DFT results

1. bare α-Al2O3(0001), ordered monolayer of the carboxylic acid C7H5F9O2 (R-COOH → RCOO* + H*, R = 1H,1H,2H,2H-perfluorohexyl, H* on a surface anion), 2.56 molecules per nm², 1 per cell: r²SCAN+rVV10 on rev-vdW-DF2 geometries (remark: this kind of calculation missed its lab check; such changes were mostly too negative; includes a rearrangement of the surface) work function shift relative to the uncoated surface, from the vacuum potential step in the absence of band bending -0.65 eV
2. bare (100)-oriented ZrN surface, ordered monolayer of the carboxylic acid C9H18O2 (R-COOH → RCOO* + ½ H2, R = octyl), 3.18 molecules per nm², 1 per cell: rev-vdW-DF2 (remark: this kind of calculation missed its lab check; such changes were mostly too negative) work function difference (coated minus uncoated) 0.08 eV